Computed values

Compound, Space group, System, Theory, Remark, a_iso(¹⁷O) [MHz], ¹⁷O anisotropic HFCC A_aniso (A∥ = A_iso + 2A_aniso) [MHz], Electric quadrupole interaction constant eQV_zz/h of O-17 [MHz], Voronoi atomic spin population ρ [electrons]
α-quartz SiO2, -, "silicon vacancy, charge -1, spin 1/2, about C1 symmetry, nucleus: O with 1 Si at 1.64 Å, with the most spin", PBEsol on HSE06 geometries, this charge is never the stable one, -18.2, -99.0, -10.5, 0.682
monoclinic HfO2, P21/c, "Au on Hf's site, charge -2, spin 1/2, about C1 symmetry, nucleus: O with 3 Hf at 2.08 to 2.22 Å and 1 Au at 2.09 Å, 2.09 Å from the atom with the most spin", PBEsol on HSE06 geometries, -, -43.3, -12.5, -2.85, 0.079